Computed values

Q: What does HSE06 give for ordered LaTeBr0.5Cl0.5 (Pmc2_1) (superlattice period 1 + 1)?
A: The computed energy gap is 1.45 eV.

Q: What does HSE06@PBE give for a two-dimensional crystal of ordered In0.5Ga0.5S0.5Se0.5?
A: The computed energy gap is 2.19 eV.

Q: What does PBE+D3(BJ) give for a two-dimensional crystal of MoSSe (bilayer, 0° twist, Se atop Mo)?
A: The computed energy gap is 0.83 eV.

Q: What does PBEsol give for ordered Zn0.5Cd0.5CO3 (R-3) (superlattice period 1 + 1)?
A: The computed energy gap is 3.25 eV.

Task: estimate the PBE0@PBE result for a two-dimensional crystal of hafnium diselenide (bilayer, 0° twist, Se atop Hf).
Answer: computed energy gap 1.78 eV

Q: What does GW (G0W0@LDA) give for CsNaTe (P4/nmm)?
A: The computed energy gap is 2.78 eV.

Task: estimate the PBEsol+D3(BJ) result for a sheet of SnS2 (two layers, turned 180°, S over S).
Answer: computed energy gap 1.41 eV

Q: What does PBEsol give for ordered TaGe0.25Si1.75 (Imm2)?
A: The computed energy gap is 0.00 eV.

Task: estimate the r2SCAN result for Ti2Mo2CN (Imm2).
Answer: computed energy gap 0.00 eV

Q: What does PBEsol give for MgZnPI (Pm) (superlattice period 3 + 3)?
A: The computed energy gap is 0.81 eV.

Task: estimate the PBE0@PBE result for MgZnHgTe3 (Imm2).
Answer: computed energy gap 2.12 eV

Task: estimate the GLLB-SC result for a two-dimensional crystal of ordered In0.5Ga0.5Se (180°-twisted bilayer, Se-on-Ga stacking).
Answer: computed energy gap 1.85 eV

Task: estimate the rSCAN result for MgCuCo2N (P4/mmm) (superlattice period 2 + 2).
Answer: computed energy gap 0.00 eV

Q: What does HSE06 give for ordered Sn0.75Si0.25 (P-4m2)?
A: The computed energy gap is 0.20 eV.

Q: What does r2SCAN give for TaSeS (R3m) (superlattice period 2 + 2)?
A: The computed energy gap is 0.00 eV.
Experiment gives TaSeS (phase not stated) a band gap of 0 eV (a metal, no gap).

Task: estimate the r2SCAN result for YTaSi2 (Pmc2_1).
Answer: computed energy gap 0.00 eV

Q: What does LDA give for a sheet of Al2GeI2 (two layers, parallel, I over I)?
A: The computed energy gap is 0.00 eV.

Task: estimate the HSE06 result for Mg4SiGe (P4/nmm) (2 + 2 superlattice).
Answer: computed energy gap 0.53 eV

Q: What does HSEsol give for a two-dimensional crystal of cadmium(II) fluoride (bilayer, 0° twist, F atop Cd)?
A: The computed energy gap is 5.40 eV.

Task: estimate the r2SCAN result for HfCo2 (Fd-3m).
Answer: computed energy gap 0.00 eV

Q: What does r2SCAN give for a two-dimensional crystal of germanium monoselenide (bilayer, 0° twist, Ge atop Se)?
A: The computed energy gap is 1.87 eV.

Q: What does LDA give for ordered Hf0.5Ti0.5W0.5Mo0.5Si2 (Pmm2) (superlattice period 1 + 1)?
A: The computed energy gap is 0.00 eV.

Task: estimate the GW (G0W0@PBE) result for ordered In0.25Al0.75As0.5P0.5 (Amm2) (superlattice period 1 + 1).
Answer: computed energy gap 1.81 eV

Task: estimate the PBEsol result for ordered Cd0.25Mg0.75Se (Cm).
Answer: computed energy gap 1.89 eV